{"formula": "In₃GaAs₃Sb", "sg": "Pm", "case": "uniaxial [001] strain of -0.75%", "xc": "DFT-r2SCAN", "longest distance from Sb to its first shell of neighbours [Å]": 2.774, "mean transverse strain [%]": 0.206}